DFT results

Calculations on Ta8Pd (I4/mmm) with MACE-MPA-0 (machine-learned potential) yield a formation energy of -0.08 eV/atom.
With DFT (LDA), we obtain for the (1 0 0) surface of FePdP (P4/nmm, #129) (t_film = 9.0 Å) (remark: doubtful: it includes the strain energy of another functional's geometry) a surface energy of 2.28 J/m2.
Calculations on a (110)-oriented film of HfPtNiIn (~9 Å thick, outermost In replaced by Sn) with DFT-HSE06 yield a work function of 4.27 eV.
With DFT-r2SCAN, we obtain for the (10-10) surface of Au7Cu2 (P-62m, #189) (t_film = 6.7 Å) a computed band gap of 0.00 eV.
With MVS, we obtain for MnFe2C (P21/c) a net magnetic moment of 1.71 μB/atom.
With EAM (force field), we obtain for the (11-20) surface of Co3Ag3Cu (R3m) (5.3 Å film) a surface energy of 1.38 J/m2.
With r²SCAN+SOC, we obtain for substitutional antimony on the scandium site in ScTe (P6_3/mmc, #194) (substituted fraction x = 1/16) a density of states within about 0.4 eV of the Fermi level of 0.671 states/eV per atom.
With DFT-PBEsol, we obtain for a (110)-oriented film of Ca5PdAu4 (~8 Å thick, outermost Au replaced by Ag) a mean distance to the nearest neighbour of 3.008 Å, a height between the outermost atoms of 5.073 Å and a distance from a replaced site to the nearest atom of the rest of the film of 2.991 Å.
Calculations on LiAg4Cu (Amm2, #38) with DFT-r2SCAN (remark: doubtful: the cell and its end members may not have kept one structure) yield an energy of mixing from Ag5Cu and Li5Cu in the Amm2 structure of -57.19 meV/atom.
With DFT-HSE06, we obtain for a neutral silver vacancy (next to 6 Ag, 2 Au and 4 Pt) in PtAuAg2 (Pmm2, #25) (32-atom supercell, referenced to the pure elements) (remark: doubtful: it includes the strain energy of another functional's geometry) a formation energy of 1.11 eV.
With DFT-HSE06, we obtain for the (1 1 0) surface of Hf3Au5 (P4/mmm, #123) (t_film = 4.9 Å) a work function of 4.32 eV.
With DFT-r2SCAN, we obtain for the (11-20) surface of CaZnSbH (R3m, #160) (t_film = 4.3 Å) an electron affinity of 2.68 eV.
With DFT-PBEsol, we obtain for substitutional arsenic on the sulfur site in UOS (P4/nmm, #129) (substituted fraction x = 1/8) (remark: doubtful) a density of states within about 0.4 eV of the Fermi level of 1.761 states/eV per atom and a spin polarisation near the Fermi level of 88.27 %.
With M05-2X, we obtain for RbGaSbH (P3m1, #156) a computed widest gap near the Fermi level of 3.887 eV and a computed gap between filled and empty levels of 3.887 eV.
With HISS, we obtain for the (11-20) surface of LaScO3 (P-6m2, #187) (t_film = 11.9 Å) an electron affinity of 3.89 eV.
Calculations on substitutional antimony on the titanium site in Ba3HfTi2O9 (P-3m1, #164) (substituted fraction x = 1/6) with r²SCAN+D3(BJ) yield a substitution energy of 6.16 eV.